Simulation summary

Compound; Symmetry; Method; Result
Al2Au2La; P4/nmm; r2SCAN meta-GGA; "La 5d electron count per atom (filled states) 2.2; La 5d-band center vs. E_F (occupied states) -2.27 eV; La 4f electron count per atom (filled states) 0.1; La 4f-band center vs. E_F (occupied states) -1.96 eV; Au 5d electron count per atom (filled states) 9.5; Au 5d-band center vs. E_F (occupied states) -5.36 eV"
OsCuTlO5; C2/c; r²SCAN+U; "Os 5d electron count per atom (filled states) 5.0; Os 5d-band center vs. E_F (occupied states) -5.82 eV; O 2p electron count per atom (filled states) 4.8; O 2p-band center vs. E_F (occupied states) -4.25 eV"
UAlBa2S6; Fm-3m; r2SCAN meta-GGA; "S 3p electron count per atom (filled states) 4.8; occupied S 3p band centre relative to the VBM -2.32 eV"
Ba2AuZn3Ge4; P-4m2; r2SCAN meta-GGA; "Ge 4s electron count per atom (filled states) 1.7; Ge 4s-band center vs. E_F (occupied states) -8.28 eV; Ge 4p electron count per atom (filled states) 3.6; Ge 4p-band center vs. E_F (occupied states) -2.60 eV"
Sc5Pt4Ge6; Immm; r2SCAN meta-GGA; "Ge 4p electron count per atom (filled states) 3.1; Ge 4p-band center vs. E_F (occupied states) -3.87 eV"
Ho3NTe3; P21/c; r²SCAN+rVV10; "Ho 5d electron count per atom (filled states) 1.8; occupied Ho 5d band centre relative to the VBM -2.90 eV; N 2p electron count per atom (filled states) 4.1; occupied N 2p band centre relative to the VBM -2.77 eV; Te 5s electron count per atom (filled states) 1.7; occupied Te 5s band centre relative to the VBM -10.70 eV"
tetragonal CdCu2GeSe4; -; r2SCAN meta-GGA; "Cu 3d electron count per atom (filled states) 9.8; occupied Cu 3d band centre relative to the VBM -1.90 eV; Cd 4d electron count per atom (filled states) 10; occupied Cd 4d band centre relative to the VBM -8.99 eV; Ge 4s electron count per atom (filled states) 1.4; occupied Ge 4s band centre relative to the VBM -10.09 eV"
CoHC5O4; C2/m; r2SCAN meta-GGA; "O 2p electron count per atom (filled states) 4.7; occupied O 2p band centre relative to the VBM -4.94 eV"